Q: What does DFT (r2SCAN) give for the aluminum–hydrogen complex (Al_{Hf}–H_{i}) in monoclinic hafnium(IV) oxide in #14 (charge -2, C1 symmetry, local vibrational mode: the 2nd highest of 3)?
A: The fractional contribution of the defect's hydrogen atom to the kinetic energy of the mode is 0.96.

Task: estimate the DFT (r2SCAN) result for one N atom replacing one O atom in amorphous In-Zn oxide (In:Zn atomic ratio 1:2) (on a fourfold O site with Zn (1.96, 2.03 Å) and In (2.06, 2.46 Å) neighbors in the pristine host, Fermi energy at the conduction band edge, with respect to ½N2 and ½O2) (remark: a learned potential made the glass; not checked against measurements, and a related check on crystals missed; one site in one model).
Answer: E_form, charge state +1 4.96 eV and E_form, charge state -1 4.11 eV

Q: What does r2SCAN+rVV10 give for single Ag atom on S-deficient freestanding monolayer 1H-MoS2, two neighbouring S atoms removed from the top surface (in its adsorbed configuration, reached from the upper face)?
A: The electrons lost by Ag according to Bader charge analysis is 0.12 e, the Hirshfeld magnetic moment of Ag is 0.04 Bohr magnetons, the total magnetic moment is 1 Bohr magnetons and the d_min(Ag–Mo) is 2.80 angstrom.

Task: estimate the hybrid DFT (HSE06) result for wurtzite-structure AlN with 16.7% of its cation sites occupied by Fe (cell and ions relaxed to zero stress, single Al40Fe8N48 SQS cell) (remark: the same calculation in r2SCAN+rVV10 missed its lab check; an electronic state is unsure).
Answer: ordinary component of the high-frequency dielectric tensor, E ⊥ c 4.65 and ε∞ (E ∥ c) 4.88

Q: What does hybrid DFT (HSE06) give for tungsten incorporated on the silicon sublattice (W_{Si}) in 4H-carborundum (4H polytype, charge -1, spin 3/2, on the hexagonal site of Si, about C3v symmetry, nucleus: Si with 4 C at 1.85 to 1.90 Å, 3.11 Å from the atom with the most spin, mean of 6 alike) (remark: the isotropic part lacks core polarization)?
A: The smallest-magnitude principal value of the ²⁹Si hyperfine tensor is -15.9 MHz, the ²⁹Si hyperfine parameter A2 (principal values ordered by magnitude) is -16.5 MHz and the silicon-29 hyperfine interaction along the principal axis of strongest coupling is -18.9 MHz.

Q: What does r2SCAN+rVV10 give for the tetragonal (P42/nmc) phase of Hf0.5Zr0.5O2 doped with In on 18.8% of cation sites, with 4.69% of the O sites vacant for charge compensation (cell and ions relaxed to zero stress, single Hf13Zr13In6O61 SQS cell) (remark: the tetragonal cell is distorted, and is tetragonal only on average; nearer to cubic than to tetragonal)?
A: The effective CN of O is 3.5 and the average bond distance of O to its bonded neighbors is 2.155 angstrom.

Task: estimate the r2SCAN+rVV10 result for the N_Te/V_Te complex (vacancy on the opposite side of the layer) in free-standing monolayer 2H-MoTe2 (remark: not checked against measurements).
Answer: formation energy for charge state q = 0, with μ_Te from solid Te and the other species referenced to N2 gas 2.04 eV

Q: What does transition-state theory on optB88-vdW//r2SCAN+rVV10 (no better than guessing on published processes) give for the initial uptake of dicobalt hexacarbonyl tert-butylacetylene with no inhibitor on clean Ru(0001) vs. amorphous SiO2 with 4.1 OH/nm² (p_precursor = 10 Pa) (remark: r2SCAN+rVV10 missed its lab check on sticking probabilities; first steps on ideal surfaces, not a film's selectivity; one patch of a glass that a learned potential made; the limits are for a further step that takes 1 s or no time; the slab has a lower form; this approach missed its lab check on selectivity; uptake on Ru(0001) may be too high; uptake on SiO2 may be too low)?
A: The lower limit of log10 r_uptake(Ru(0001)) − log10 r_uptake(SiO2) at 150 °C is 8.5 and the upper bound of log_10(r_Ru(0001)/r_SiO2), r = uptake rate, at 150 °C is 9.6.

Q: What does HSE06 on r2SCAN geometries give for an O atom (bonded to 2 In and 1 Ga; 2.50 Å from the defect) at an O vacancy (charge 0; the missing O was bonded to 2 In and 1 Ga; nearest metals Ga at 1.6 Å, In at 1.8 Å, In at 2.4 Å, Ga at 3.4 Å and In at 3.6 Å) in low-density amorphous InGaZnO4 (4.75 g/cm³) (remark: such values missed their lab check; a learned potential made the glass)?
A: The ¹⁷O quadrupole coupling C_Q (eQV_zz/h) is 5.75 MHz.

Task: estimate the transition-state theory on r2SCAN+rVV10 result for the reaction Hf(NMe2)4 → Hf(NMe2)3* + NMe2* (Hf(NMe2)4 = tetrakis(dimethylamido)hafnium) at a full inhibitor layer of aniline (bound by aniline → C6H6N* + ½ H2; 4.3 per nm²) on clean (110) surface of NiAl (supercell area 0.92 nm², p_gas = 10 Pa) (remark: not checked against measurements; from a constrained structure, not a true saddle; its electronic state is in doubt; the final products' energy is unknown; the inhibitors move aside, over an unknown barrier; with estimated vibrations).
Answer: log₁₀ of the net reaction rate per surface site (s⁻¹) at 150 °C, side reactions ignored -53.6, log₁₀ of the net reaction rate per surface site (s⁻¹) at 250 °C, side reactions ignored -44.6 and log₁₀ of the net reaction rate per surface site (s⁻¹) at 350 °C, side reactions ignored -38.5

Q: What does r2SCAN-D4/SMD//B3LYP-D4 with no outer waters give for the aqueous complexation of [Co(H2O)6]³⁺ with the dianion C4H4O6²⁻ yielding [Co(C4H4O6)(H2O)4]⁺ plus 2 H2O (ligand, in any protonation state: L-tartrate) (remark: the same calculation in ωB97M-V/SMD missed its lab check; the method's mean absolute error on like measurements is 8.8 log units)?
A: The log₁₀ K_bind (25 °C) is 29.2.

Task: estimate the r2SCAN-D4//ωB97X-D3(BJ) result for Cl atom elimination from SiFCl2Br upon gas-phase electron capture to leave the SiFClBr⁻ anion (remark: not checked against measurements).
Answer: reaction threshold energy from thermochemistry at 0 K 1.95 eV

Task: estimate the B2GP-PLYP-D3(BJ)//ωB97X-D3(BJ) result for the gas-phase ion-pair formation e⁻ + Ni(CO)2(NCMe) → Ni(CO)2⁻ + MeCN⁺ + e⁻ (NCMe: acetonitrile) (remark: not checked against measurements; the double hybrid and the other functionals disagree; spin-contaminated).
Answer: reaction threshold energy from thermochemistry at 0 K 14.71 eV

Task: estimate the r2SCAN+rVV10//rev-vdW-DF2 result for SiH3Cl* → SiH2Cl* + H* on the Si-terminated CoSi2(111) surface (remark: not checked against measurements).
Answer: ΔE_rxn (species adsorbed separately) -1.31 eV

Q: What does hybrid DFT (HSE06) give for chlorine at an interstitial site (Cl_{i}) in silicon carbodiimide nitride (Si2CN4) in #41?
A: The r_min(Cl–N), charge state q = +1 is 1.76 angstrom, the r_min(Cl–N), charge state q = 0 is 2.42 angstrom and the r_min(Cl–C), charge state q = -1 is 1.92 angstrom.

Task: estimate the ωB97M-V/SMD//B3LYP-D4 result for the aqueous cleavage of the Si-Si bond of SiH2-SiH2 in the ring SiH2(SiH2)3 (a cluster model of amorphous silicon) by F⁻ (3 further explicit waters, etchant at 1 mol/L, associative path) (remark: this method missed its lab check).
Answer: Gibbs energy of activation at 25 °C taken as the largest increase from the reactants or any preceding minimum 49.8 kJ mol⁻¹, common logarithm of the transition-state theory (TST) rate per bond per second in 1 molar etchant at 25 °C 4.1 and log_10 of the per-bond second-order Eyring rate constant (M⁻¹ s⁻¹) at 25 °C in the dilute limit 4.1

Task: estimate the ωB97M-V/SMD//B3LYP-D4 with no outer waters result for the aqueous conversion of [Ce(SO4)(H2O)7]⁺ (dodecahedral, doublet, ligand bound by 1 sulfuryl O) to [Ce(SO4)(H2O)8]⁺ (tricapped trigonal prismatic, doublet, ligand bound by 1 sulfuryl O) (balanced by liquid water; ligand, in any protonation state: sulfate) (remark: not checked against measurements).
Answer: ΔG⦵ at 25 °C 2.8 kJ mol⁻¹

Q: What does r2SCAN+rVV10 give for layered hexagonal phase of AlN containing calcium at 16.7% and titanium at 16.7% of the cation sites, constrained to stay flat (cell and ions relaxed to zero stress, single Al32Ca8Ti8N48 SQS cell)?
A: The mean Bader net atomic charge on aluminum is 2.50 e, the mean Bader net atomic charge on calcium is 1.40 e, the mean Bader net atomic charge on titanium is 2.05 e and the mean Bader net atomic charge on nitrogen is -2.24 e.

Q: What does DFT (r2SCAN) give for chlorine incorporated on the calcium sublattice (Cl_{Ca}) in CaAl2 in #227 (remark: not checked against measurements)?
A: The E_f − E_f,min for Cl sites, Al-rich limit bounded by zero native defect formation energy is 0.00 eV, the E_f − E_f,min for Cl sites, Ca-rich limit bounded by zero native defect formation energy is 2.68 eV and the formation energy above that of the most favorable Cl site, for chemical potentials at the middle of their allowed range is 0.97 eV.

Task: estimate the optB88-vdW//rev-vdW-DF2 result for CH3C(C)C(C)(CH3)O on Ru(0001) (remark: the same calculation in rev-vdW-DF2 missed its lab check).
Answer: formation energy relative to CH4(g), H2O(g) and H2(g) 5.19 eV

Q: What does ωB97X-D3(BJ) give for the gas-phase oxidative-addition TS for RhCl(CO) + H2 → RhH2Cl(CO) (on the S = 0 spin surface) (remark: spin-contaminated)?
A: The magnitude of ν_imag is 39 cm^-1 and the Hirshfeld fragment charge (first reactant) is 0.00 e.

Task: estimate the r2SCAN+rVV10//rev-vdW-DF2 result for the reaction CH3N* → CH2N* + H* on Co(0001) (remark: not checked against measurements).
Answer: ΔE_rxn (species adsorbed separately) -0.07 eV

Q: What does rev-vdW-DF2 give for CH2CCH2 on Mo(111)?
A: The adsorption-induced change in zero-point energy is 0.01 eV, the Bader net charge Q_ads is -1.05 e, the adsorption-induced work function shift Δφ for a surface area of 1.2 nm² per adsorbate is -0.11 eV and the highest harmonic vibrational frequency of the adsorbate is 3038 cm^-1.

Task: estimate the a collision-limit estimate on ωB97M-V//PBE0-D3(BJ) result for the gas-phase reaction ZnCl(iPr-amd) → ZnCl + iPr-amd (iPr-amd: N,N'-diisopropylacetamidinato) (remark: not checked against measurements; unsure, as CCSD(T) disagrees).
Answer: log₁₀ of the upper-bound high-pressure-limit rate coefficient in s⁻¹ at 200 °C -21.6, log₁₀ of the upper-bound high-pressure-limit rate coefficient in s⁻¹ at 300 °C -14.5 and log₁₀ of the upper-bound high-pressure-limit rate coefficient in s⁻¹ at 400 °C -9.5

Task: estimate the RPBE//rev-vdW-DF2 result for splitting of Ir(C2H4)2* into co-products Ir(C2H4)* and C2H4* on the (211) face of iridium.
Answer: transition-state energy relative to the adsorbed reactant 0.13 eV

Q: What does DFT (PBEsol) give for a 6-atom Ta cluster on monolayer MoS2 (lowest form found, unreacted with the surface) (remark: the same calculation in r2SCAN+rVV10 missed its lab check; a much lower form may have been missed; rests on an intact structure that is metastable against reacting with the surface)?
A: The E_frag (4 + 2 atoms, fragments adsorbed) is 5.55 eV.

Q: What does ωB97M-V//ωB97X-D3(BJ) give for the gas-phase dissociation BF3(OMe2)⁻ (in loosely held pieces) → BF3⁻ + Me2O (remark: not checked against measurements)?
A: The E_diss at 0 K is 2.09 eV.

Task: estimate the hybrid DFT (HSE06) result for the boron–vacancy pair (B_{Ge}–V_{Ge}) in diamond-cubic germanium in #227 (at the measured lattice, charge 0, spin 1/2, about Cs symmetry, nucleus: Ge with 4 Ge at 2.45 to 2.47 Å, 2.47 Å from the atom with the most spin, mean of 2 alike) (remark: sensitive to the k-mesh; the isotropic part lacks core polarization).
Answer: isotropic ⁷³Ge hyperfine constant -6.83 MHz and anisotropic ⁷³Ge hyperfine coupling constant b (A∥ = a + 2b) -2.24 MHz

Task: estimate the PBE0-D3(BJ)/SMD//B3LYP-D4 result for NH3 attack on a Si(GeH3)(OH)2-GeH3 cluster representing SiGe with Si–Ge bond rupture in aqueous medium (with 3 extra explicit water molecules and 1 M etchant, via an associative route) (remark: this method missed its lab check; the change with temperature is unreliable; ωB97M-V's barriers for Ge and SiGe are far above those from measured etch rates).
Answer: common logarithm of the transition-state theory (TST) rate per bond per second in 1 molar etchant at 80 °C 0.6

Task: estimate the hybrid DFT (HSE06) result for titanium at an interstitial site (Ti_{i}) in zinc-blende aluminium arsenide (remark: a lower state may be missing; this method missed its lab check on levels).
Answer: ZPL energy for electron capture by the +2 charge state 1.37 eV, lattice relaxation energy for electron capture by the +2 charge state 0.16 eV, average phonon energy for electron capture in charge state +2 40 meV, S (Huang–Rhys, lower bound) for e⁻ capture at q = +2 3.9, classical barrier for nonradiative electron capture in the +2 charge state 2.35 eV and luminescence peak if a centre of charge +2 captures an electron radiatively 1.21 eV

Q: What does rev-vdW-DF2 give for atomic P adsorbed on Si-terminated C54-TiSi2(111)?
A: The shortest P-Si distance (adsorbate P, surface Si) is 2.26 angstrom and the shortest P-Ti distance (adsorbate P, surface Ti) is 2.60 angstrom.

Q: What does r2SCAN+rVV10//rev-vdW-DF2 give for the reaction SiN* → N* + Si* on Si-terminated tetragonal WSi2(112) (remark: the same calculation in rev-vdW-DF2 missed its lab check; the surface itself rearranges; the saddle has no imaginary mode on a rigid slab)?
A: The transition-state energy relative to the adsorbed reactant is 0.55 eV.